[rev-vdW-DF2] Sr2Ag3In (Cm): E_f = -0.33 eV per atom
[DFT (PBEsol)] In₂SSe₂ (Cm): E_f = -0.50 eV per atom
[DFT-LDA] TiCrIr6 (P4/mmm) (remark: doubtful: it includes the strain energy of another functional's geometry): E_f = -0.45 eV per atom
[vdW-DF2] Hf₂TiSe₃S₃ (P1): E_f = -1.47 eV per atom